Simulation summary

Al6As3PSb2 in P1, no. 1, S dopant on an As site (S_As) (site 3 of 3), 1 in 6 by DFT (LDA) (remark: doubtful: it includes the strain energy of another functional's geometry) -> ΔE_sub -0.10 eV